α-AlF₃(011̄2) decorated with a single added AlF₃ unit, added Al atom (originally bonded to 5 F) carrying 3 CF3COO (the surface has 3 F fewer), surface unit cell of 1.92 nm² by r²SCAN+rVV10 (remark: a state may be metastable) => Bader charge of the Al atom 2.63 e, total Bader charge of the ligands -2.61 e, outward displacement of the Al atom 1.00 Å, length of the Al atom's shortest bond to the surface 1.80 Å, number of the Al atom's remaining bonds to the surface 1